First-principles data

formula & symmetry & system & functional & remark & result \\
\hline
zinc-blende GaP & F-43m & vacant P site (Vac_P), charge +1, atom: P with 4 Ga at 2.31 to 2.39 Å, 3.9 Å from the defect & r²SCAN ΔSCF & such values missed their lab check, which had only other elements & P 2p XPS chemical shift relative to the defect-free host 0.42 eV; initial-state P 2p binding-energy shift with respect to the pristine crystal 0.45 eV; core-hole screening component of the phosphorus 2p XPS chemical shift vs. the defect-free crystal -0.03 eV \\
β-N4Si3 & P63/m & P-P pair (P_Si–P_Si), charge -2, atom: P with 2 N at 1.79 to 1.80 Å and 1 Si at 2.23 Å, part of the defect & HSE06 ΔSCF on r²SCAN geometries & such values missed their lab check, which had only other elements & P 2p core-level binding energy shift relative to substitutional P on the Si site in charge state +1 -6.67 eV \\
wurtzite GaN & P63mc & As on N's site next to P on N's site, charge +2, atom: P with 4 Ga at 2.26 to 2.48 Å and 1 As at 2.46 Å, part of the defect & HSE06 ΔSCF on r²SCAN geometries & such values missed their lab check, which had only other elements & P 2p core-level binding energy shift relative to substitutional P on the Ga site in charge state +2 -4.14 eV \\
α-quartz SiO2 & P3221 & F on O's site next to P on Si's site, charge -2, atom: P with 2 O at 1.67 Å and 1 Si at 2.44 Å, part of the defect & PBEsol ΔSCF on r²SCAN geometries & such values missed their lab check, which had only other elements & P 2p core-level binding energy shift relative to substitutional P on the Si site in charge state +1 -6.93 eV \\
zinc-blende InP & - & B replacing In (B_In), charge 0, atom: P with 1 B at 2.08 Å and 3 In at 2.62 Å, 2.1 Å from the defect & r²SCAN ΔSCF & such values missed their lab check, which had only other elements; one k-point can split like atoms by about 0.3 eV & P 2p XPS chemical shift relative to the defect-free host 0.36 eV; initial-state P 2p binding-energy shift with respect to the pristine crystal 0.37 eV; core-hole screening component of the phosphorus 2p XPS chemical shift vs. the defect-free crystal -0.01 eV \\
zinc-blende Si0.5Ge0.5 & - & O-P pair (O_i–P_Ge), an ordered alloy, charge -1, atom: P with 4 Si at 2.28 to 2.39 Å and 1 O at 2.59 Å, part of the defect & PBEsol ΔSCF on r²SCAN geometries & such values missed their lab check, which had only other elements; one k-point can split like atoms by about 0.3 eV; less sure, as charge may have moved towards the hole & P 2p core-level binding energy shift relative to substitutional P on the Ge site in charge state +1 -1.19 eV \\
monoclinic HfO2 & P21/c & P replacing O (P_O), charge -1, on the O site with 3 Hf at 2.04 to 2.14 Å, atom: P with 5 Hf at 2.38 to 3.06 Å and 8 O at 2.72 to 3.07 Å, part of the defect & PBEsol ΔSCF on r²SCAN geometries & such values missed their lab check, which had only other elements & P 2p core-level binding energy shift relative to substitutional P on the Hf site in charge state +1 -7.79 eV \\
diamond-cubic Ge & - & P-B pair (P_Ge–B_Ge), at the measured lattice, charge 0, atom: P with 1 B at 2.06 Å and 3 Ge at 2.45 Å, part of the defect & r²SCAN ΔSCF & such values missed their lab check, which had only other elements; one k-point can split like atoms by about 0.3 eV & P 2p core-level binding energy shift relative to substitutional P on the Ge site in charge state +1 -0.15 eV; P 2p BE shift due to initial-state effects, relative to the P-on-Ge defect at q = +1 -0.18 eV; final-state contribution to the P 2p core-level shift relative to P on the Ge site in charge state +1 0.03 eV \\